DFT results

compound; space group; system; functional; calculated Eg [eV]
Ti₅Te(100) surface; #65; t_film = 4.0 Å; LDA; 0.0
CuPt₅W₄(101) surface; #123; t_film = 10.8 Å; HSE; 0.0
Al₅Ag₂Ni; #160; -; HSE12; 0.0
Al₃V₅(100) surface; #139; t_film = 5.5 Å; HISS; 0.0